Compound	Symmetry	Case	Method	Result
rhombohedral Cr1 O3 V1	R-3	element: V	PBEsol+U+V (U and V by linear response)	maximum local magnetic moment (PBEsol+U+V) 2.48 μB
orthorhombic Li1 Mg1 O4 Sb1	Imma	-	DFT (r2SCAN)	total magnetic moment per atom 0.0 μ_B/atom